Computed values

Q: What does r²SCAN give for a Zn atom (bonded to 4 O; 3.02 Å from the defect) at an O vacancy holding one H (charge -1; as H on metal; the missing O was bonded to 2 Ga and 1 Zn; nearest metals Ga at 1.4 Å, Ga at 1.4 Å, Zn at 1.9 Å, Ga at 3.8 Å and In at 3.8 Å) in a-InGaZnO4 (low density, 5.24 g/cc) (remark: not checked against measurements; a learned potential made the glass; metals trap two of the electrons, and in HSE06 such forms are almost never as stable as charge +1; without the cell's charged background, about 0.2 eV higher per unit of positive charge; with the core hole its sign may differ)?
A: The initial-state chemical shift of the Zn 1s binding energy from its mean in the defect-free film is 0.03 eV and the Zn 1s binding energy shift without final-state effects, relative to the same atom in the absence of the defect is -0.09 eV.

Q: What does r²SCAN give for a Zn atom (bonded to 4 O; 3.79 Å from the defect) at an O vacancy (charge 0; the missing O was bonded to 4 Zn; nearest metals Zn at 1.6 Å, Zn at 1.7 Å, Zn at 1.8 Å, Zn at 1.9 Å and Zn at 2.7 Å) in amorphous indium gallium zinc oxide with an atomic ratio of In:Ga:Zn = 1:3:6 (remark: not checked against measurements; a learned potential made the glass; with the core hole its sign may differ)?
A: The initial-state chemical shift of the Zn 1s binding energy from its mean in the defect-free film is 0.09 eV and the Zn 1s binding energy shift without final-state effects, relative to the same atom in the absence of the defect is 0.07 eV.

Q: What does r²SCAN give for a Zn atom (neighbours O at 1.87, 2.03 and 2.24 Å; H at 1.60 Å; nearest metal Ga at 2.69 Å; 1.6 Å from the defect) at interstitial H (charge -1; as H on metal; nearest metals Zn at 1.6 Å, Zn at 1.7 Å, Zn at 2.9 Å, Ga at 3.2 Å and In at 3.5 Å) in amorphous indium gallium zinc oxide with an atomic ratio of In:Ga:Zn = 1:1:4 (remark: not checked against measurements; a learned potential made the glass; usually not the lowest form at this charge; includes a lasting rearrangement of the glass; without the cell's charged background, about 0.2 eV higher per unit of positive charge; with the core hole its sign may differ)?
A: The initial-state chemical shift of the Zn 1s binding energy from its mean in the defect-free film is 0.67 eV and the Zn 1s binding energy shift without final-state effects, relative to the same atom in the absence of the defect is 0.86 eV.

Q: What does r²SCAN give for a Zn atom (bonded to 3 O and 1 H; to 3 O without the defect; 2.11 Å from the defect) at an O vacancy holding two H (charge 0; as two H on metals; the missing O was bonded to 4 Zn; nearest metals Zn at 1.7 Å, Zn at 1.8 Å, Zn at 2.8 Å, Zn at 2.9 Å and Zn at 3.7 Å) in amorphous oxide of Ga and Zn in the atomic ratio 1:5 (remark: not checked against measurements; a learned potential made the glass; with the core hole its sign may differ)?
A: The initial-state chemical shift of the Zn 1s binding energy from its mean in the defect-free film is 0.13 eV and the Zn 1s binding energy shift without final-state effects, relative to the same atom in the absence of the defect is -0.41 eV.

Task: estimate the r²SCAN result for a Zn atom (bonded to 4 O; 2.79 Å from the defect) at interstitial H (charge -1; as a hydroxyl; nearest metals In at 2.6 Å, In at 2.6 Å, Zn at 2.7 Å, Zn at 2.8 Å and Zn at 3.0 Å) in amorphous indium gallium zinc oxide with an atomic ratio of In:Ga:Zn = 2:1:2 (remark: not checked against measurements; a learned potential made the glass; it may ionize in a larger cell; metals trap two of the electrons, and in HSE06 such forms are almost never as stable as charge +1; includes a lasting rearrangement of the glass; without the cell's charged background, about 0.2 eV higher per unit of positive charge; with the core hole its sign may differ).
Answer: initial-state chemical shift of the Zn 1s binding energy from its mean in the defect-free film 0.46 eV and Zn 1s binding energy shift without final-state effects, relative to the same atom in the absence of the defect 0.35 eV

Q: What does r²SCAN give for a Zn atom (bonded to 3 O and 1 H; to 5 O without the defect; 1.74 Å from the defect) at an O vacancy holding one H (charge -1; as H on metal; the missing O was bonded to 1 In and 3 Zn; nearest metals Zn at 1.5 Å, Zn at 2.0 Å, Zn at 2.1 Å, In at 2.1 Å and In at 3.5 Å) in amorphous oxide of In and Zn in the atomic ratio 1:3 (remark: not checked against measurements; a learned potential made the glass; it may ionize in a larger cell; metals trap two of the electrons, and in HSE06 such forms are almost never as stable as charge +1; without the cell's charged background, about 0.2 eV higher per unit of positive charge; with the core hole its sign may differ)?
A: The initial-state chemical shift of the Zn 1s binding energy from its mean in the defect-free film is 0.67 eV and the Zn 1s binding energy shift without final-state effects, relative to the same atom in the absence of the defect is 0.47 eV.

Task: estimate the r²SCAN result for a Zn atom (bonded to 4 O; 3.62 Å from the defect) at an O vacancy holding one H (charge -1; as H on metal; the missing O was bonded to 2 Ga and 1 Zn; nearest metals Ga at 1.6 Å, Ga at 1.7 Å, Zn at 2.1 Å, Zn at 2.6 Å and Zn at 3.5 Å) in amorphous Ga-Zn oxide (Ga:Zn = 1:2) (remark: not checked against measurements; a learned potential made the glass; metals trap two of the electrons, and in HSE06 such forms are almost never as stable as charge +1; without the cell's charged background, about 0.2 eV higher per unit of positive charge; with the core hole its sign may differ).
Answer: initial-state chemical shift of the Zn 1s binding energy from its mean in the defect-free film -0.08 eV and Zn 1s binding energy shift without final-state effects, relative to the same atom in the absence of the defect -0.12 eV

Task: estimate the r²SCAN result for a Zn atom (with a share of the trapped electrons; neighbours O at 1.95, 2.03 and 2.06 Å; nearest metal Ga at 2.42 Å; 1.85 Å from the defect) at an O vacancy (charge 0; the missing O was bonded to 1 In, 1 Ga and 2 Zn; nearest metals Ga at 1.8 Å, Zn at 1.9 Å, Zn at 2.4 Å, In at 2.5 Å and In at 3.4 Å) in amorphous indium gallium zinc oxide with an atomic ratio of In:Ga:Zn = 3:1:2 (remark: not checked against measurements; a learned potential made the glass; with the core hole its sign may differ).
Answer: initial-state chemical shift of the Zn 1s binding energy from its mean in the defect-free film 0.76 eV and Zn 1s binding energy shift without final-state effects, relative to the same atom in the absence of the defect 0.40 eV